formula & system & method & remark & stable charge with the Fermi level at the VBM of amorphous In3GaZn2O8 [e] & stable charge with the Fermi level at the CBM of amorphous In3GaZn2O8 [e] \\
\hline
Ag_i near the a-HfO$_2$/a-In$_3$GaZn$_2$O$_8$ interface & 0.5 Å into the amorphous In3GaZn2O8 from interface 2, bonded to 4 O at charge +3, bonded to 3 O + 1 Zn at charge +1 & HISS & one site in one model; shallow levels aren't counted; includes a wider rearrangement of the stack & 3 & 1 \\
V_In with 2 added H near the a-Al$_2$O$_3$/a-In$_3$GaZn$_2$O$_8$ interface & 2.3 Å into the amorphous In3GaZn2O8 from interface 1 & HSE & one site in one model; shallow levels aren't counted & 2 & -1 \\